Computed values

Q: What does PBE give for Sn₃Ge₈Si₃ (No. 8) (uniaxial ε_[001] = +2.25%, ε⊥ = 0)?
A: The density of states within about 0.4 eV of the Fermi energy is 0.092 states/eV per atom, the strain-induced change in total energy is 3.562 meV atom⁻¹ and the axial stress under uniaxial loading (tensile positive) is 2.046 GPa.

Task: estimate the GFN1-xTB (tight binding) result for ordered Sn₀.₂₅Ge₀.₁₂₅Si₀.₆₂₅ (No. 8).
Answer: polycrystalline shear modulus in the Voigt-Reuss-Hill approximation 30.68 GPa and Hill-averaged Young's modulus 76.92 GPa

Q: What does optB88-vdW give for WTaAs₂Cl₂ (No. 187) (P = 4 GPa)?
A: The density of states within about 0.2 eV of the Fermi energy is 0.503 states/eV per atom.

Q: What does SevenNet-0 (machine-learned potential) give for PtCo₂Nb (No. 123)?
A: The lowest optical phonon frequency at Γ (imaginary shown as negative) is 59.76 1/cm.